DFT results

Q: What does r²SCAN give for PaPtGa (space group F-43m)?
A: The shear modulus is 36 GPa and the Young's modulus is 100 GPa.

Task: estimate the r²SCAN result for CaSiTeO₆ (space group P2₁/c).
Answer: shear modulus 61 GPa and Young's modulus 150 GPa

Q: What does r²SCAN+D4 give for ScBiTe₃ (space group C2/c)?
A: The shear modulus is 18 GPa and the Young's modulus is 44 GPa.

Q: What does r²SCAN+rVV10 give for AcKS₂ (space group P4/mmm)?
A: The shear modulus is 20 GPa and the Young's modulus is 53 GPa.

Task: estimate the r²SCAN result for SnGeTeSe (space group Cm).
Answer: shear modulus 20 GPa and Young's modulus 48 GPa

Task: estimate the r²SCAN result for Bi₆PbO₁₂ (space group P-1).
Answer: shear modulus 33 GPa and Young's modulus 87 GPa

Q: What does GGA-PBEsol give for MgIn (space group P4/mmm)?
A: The shear modulus is 17 GPa and the Young's modulus is 44 GPa.

Q: What does r²SCAN give for uvarovite (Cr₂Ca₃Si₃O₁₂)?
A: The shear modulus is 96 GPa and the Young's modulus is 240 GPa.
As measured, it has a shear modulus of 92 GPa (uvarovite garnet).

Task: estimate the r²SCAN+rVV10 result for K11Bi5O12 (space group P1).
Answer: shear modulus 18 GPa and Young's modulus 45 GPa

Q: What does r²SCAN give for SnGaCo₄MnCr (space group P4/mmm)?
A: The shear modulus is 96 GPa and the Young's modulus is 245 GPa.

Task: estimate the r²SCAN result for NbZrC₂ (space group P4/nmm).
Answer: shear modulus 195 GPa and Young's modulus 470 GPa
As measured, Zr0.5Nb0.5C (alloy, Fm-3m) has a Young's modulus of 451 GPa (before irradiation).

Q: What does r²SCAN give for OsScGe (space group P-62m)?
A: The shear modulus is 100 GPa and the Young's modulus is 253 GPa.